| Formula | Space group | experiment | Method | Remark | Formation energy from the elements [eV atom⁻¹] |
|---|---|---|---|---|---|
| cuprite-type argentous oxide | - | formation enthalpy = -31 kJ/mol (cubic, 298 K) | PBE+D3(BJ) | doubtful: it includes the strain energy of another functional's geometry | 0.0 |
| FeBiSbTe4 | R3m | - | rev-vdW-DF2 | - | 0.0 |
| ordered In0.4Ga0.2Al0.4As0.2Sb0.8 | C2 | - | PET-OMAD-S (machine-learned potential) | - | -0.1 |
| AgBi2S3Br | P21/m | - | PBE+D3(BJ) | doubtful: it includes the strain energy of another functional's geometry | -0.5 |
| InGaSeTe | R3m | - | r2SCAN | doubtful: it includes the strain energy of another functional's geometry | -0.6 |
| MgY2Sb2 | P4/mbm | - | r2SCAN+rVV10 | doubtful: it includes the strain energy of another functional's geometry | -1.0 |
| ScGaIn2O6 | R3 | - | revPBE | - | -1.9 |
| SrEuGe4 | I-4m2 | - | PBEsol | - | -0.6 |
| Pb2TiSnO6 | Fm-3m | - | PBE | - | -1.8 |
| ordered Hf0.5Ti0.25Zr0.25O2 | P-42m | - | LAK | doubtful: it includes the strain energy of another functional's geometry | -3.7 |
| In2AlPAs2 | Cm | - | PBE | - | -0.3 |
| ordered Zn0.5Cd0.5Ge0.5Si0.5O3 | Pc | - | PBEsol | - | -1.8 |
| Ga3AsN2 | I-4m2 | - | PBEsol | - | -0.3 |
| manganese monoarsenide | Pnma | MnAs (P63/mmc): formation enthalpy = -59 kJ/mol (single crystal, 298.15 K) | PBEsol | - | -0.3 |
| digold trioxide | Fdd2 | formation enthalpy = -13 kJ/mol, or -0.0269 eV/atom | PBEsol | doubtful | -0.2 |
| Fe2CoNiB2 | Cm | - | revPBE | doubtful: it includes the strain energy of another functional's geometry | -0.2 |